Computed values

We ran r²SCAN + Landauer transport on P at the Σ3 [1-10] symmetric tilt grain boundary with (111) boundary plane in bcc W (interstitial, 5.75 solute atoms per nm²) (remark: this method missed its lab check on pure metals' clean boundaries; the solute changed the boundary's structure; the functionals differ widely on the added resistance; may not be converged) and found that its specific resistance added to the clean boundary's is 0.26 fΩ m², its specific resistance is 1.72 fΩ m², its mean electron reflection probability is 59.3 % and its Landauer conductance per area is 0.3439 ×10¹⁵ S/m².